Computed values

## titanium carbide (#225), neutral carbon-site vacancy, removed C referred to the pure element
r²SCAN results
remark: not checked against measurements
defect formation enthalpy ΔHf: 0.85 eV

## RuAl (Pm-3m), neutral Ru vacancy, removed Ru referred to the pure element
r²SCAN results
remark: not checked against measurements
defect formation enthalpy ΔHf: 1.81 eV

## nickel monoaluminide (#221), neutral nickel-site vacancy, removed Ni referred to the pure element
r²SCAN+rVV10 on rescaled r²SCAN geometries results
remark: not checked against measurements
defect formation enthalpy ΔHf: 1.15 eV

## Ta2AlC (#194), neutral tantalum-site vacancy, removed Ta referred to the pure element
RPBE on rescaled r²SCAN geometries results
remark: not checked against measurements
defect formation enthalpy ΔHf: 3.09 eV

## platinum dialuminide (#225), neutral aluminum-site vacancy, removed Al referred to the pure element
r²SCAN results
remark: not checked against measurements
defect formation enthalpy ΔHf: 2.42 eV

## TiN (Fm-3m), neutral N vacancy, removed N referred to the pure element
r²SCAN+rVV10 on rescaled r²SCAN geometries results
remark: not checked against measurements
defect formation enthalpy ΔHf: 3.25 eV

## Ni2Al3 (#164), neutral nickel-site vacancy, removed Ni referred to the pure element
r²SCAN+rVV10 on rescaled r²SCAN geometries results
remark: not checked against measurements
defect formation enthalpy ΔHf: 2.15 eV

## nickel monosilicide (#62), neutral silicon-site vacancy, removed Si referred to the pure element
r²SCAN+rVV10 on rescaled r²SCAN geometries results
remark: not checked against measurements
defect formation enthalpy ΔHf: 1.82 eV

## tungsten mononitride (#221), neutral tungsten-site vacancy, removed W referred to the pure element
r²SCAN results
remark: not checked against measurements
defect formation enthalpy ΔHf: 4.09 eV

## hafnium (#194), neutral vacancy
RPBE on rescaled r²SCAN geometries results
remark: not checked against measurements
defect formation enthalpy ΔHf: 2.25 eV
measured: Hf (α (hcp), P63/mmc): vacancy formation energy = 2.45 eV

## WC (P-6m2), neutral W vacancy, removed W referred to the pure element
PBEsol on rescaled r²SCAN geometries results
remark: not checked against measurements
defect formation enthalpy ΔHf: 6.71 eV

## TiAlN2 (#141), neutral aluminum-site vacancy, reconstructed, with one Ti atom moved from its own site to a site of Al, removed Al referred to the pure element
PBEsol on rescaled r²SCAN geometries results
remark: not checked against measurements
defect formation enthalpy ΔHf: 1.53 eV